GaAs [F4̄3m], [211] tensile deformation with full transverse and shear relaxation by DFT (r2SCAN) => shortest Ga–As bond length at peak stress among bonds present in the unstrained crystal 2.45 Å, maximum Ga–As bond length at peak stress (bonds as defined in the unstrained crystal) 2.80 Å